First-principles data

| Compound | Symmetry | Method | Result |
|---|---|---|---|
| Pt4NiAl2Ru3 | Amm2 | HSE06 | D(E) averaged from about 0.2 eV below to about 0.2 eV above E_F 0.657 states/eV per atom |
| Ca₃HfTiMnO₉ | P3m1, No. 156 | DD-r²SCANH | magnetization M 0.20 μB/atom |